Computed values

## reaction TaBr5(g) + 7 SiH2Cl2(g) → TaSi2(s) + 5/2 SiHCl3(g) + 5/2 SiH2Br2(g) + 13/2 HCl(g)
CCSD(T) with measured sublimation enthalpies and rev-vdW-DF2's formation energy of the solid results
Δ_rH(298 K): 2.78 eV

## the reaction Ru(CH2CHCH2)2(cod)(g) + 3 CH3CH2OH(g) → Ru(s) + 14/3 CH3CHCH2(g) + 3 CH3CHO(g), cod: 1,5-cyclooctadiene
ωB97M-V with measured sublimation enthalpies results
remark: this method missed its lab check
Δ_rH(298 K): 0.37 eV

## reaction MoH2(EtCp)2(g) + 2 (CH3)3CNH2(g) → Mo(s) + 2 CH3CN(g) + 9 C2H4(g)
ωB97M(2) with measured sublimation enthalpies results
remark: the same calculation in ωB97M-V missed its lab check
Δ_rH(298 K): 8.06 eV

## reaction 3 Rh(acac)3(g) + 2 Si2H6(g) → Rh3Si4(s) + 9 CH3CCH(g) + 9 CH2CO(g) + 3/2 H2(g) + 9 H2O(g), acac: acetylacetonate
ωB97M(2) with measured sublimation enthalpies and rev-vdW-DF2's formation energy of the solid results
remark: the same calculation in ωB97M-V missed its lab check
Δ_rH(298 K): 18.71 eV

## the reaction 1/2 [RhCl3]2(g) + 3 SiH2Cl2(g) → Rh(s) + 3 SiHCl3(g) + 3/2 H2(g)
ωB97M(2) with measured sublimation enthalpies results
remark: the same calculation in ωB97M-V missed its lab check
Δ_rH(298 K): -4.74 eV

## reaction RuCp2(g) + 1/3 Si3H8(g) → RuSi(s) + 2 CpH(g) + 1/3 H2(g)
ωB97M-V with measured sublimation enthalpies and rev-vdW-DF2's formation energy of the solid results
remark: this method missed its lab check
Δ_rH(298 K): -1.34 eV

## the reaction Co(iPr-dad)2(g) + 2 SiHCl3(g) → CoSi(s) + SiCl4(g) + 4 CH3CHCH2(g) + 4 HCN(g) + 2 H2(g) + 2 HCl(g), iPr-dad: 1,4-diisopropyl-1,4-diazabutadiene
ωB97M-V with measured sublimation enthalpies and rev-vdW-DF2's formation energy of the solid results
remark: this method missed its lab check
Δ_rH(298 K): 6.86 eV

## reaction 2 NiCp2(g) + SiH4(g) → Ni2Si(s) + 4 CpH(g)
ωB97M-V with measured sublimation enthalpies and rev-vdW-DF2's formation energy of the solid results
remark: this method missed its lab check
Δ_rH(298 K): -3.34 eV